formula  case  method  remark  result
zinc-blende BAs  vanadium-for-B substitution, in its lowest form at each charge  HSE06 hybrid DFT  a charge isn't stable at this strain; not checked against measurements  Ev-referenced 0/-1 charge-state transition energy at +2% biaxial strain in the (001) plane, most favourable orientation 1.523 eV
Ge  F_i–V_Ge complex, in its lowest form at each charge  HSE06 hybrid DFT  a charge isn't stable at this strain  Ev-referenced +1/0 charge-state transition energy at +2% biaxial strain in the (001) plane, most favourable orientation -0.039 eV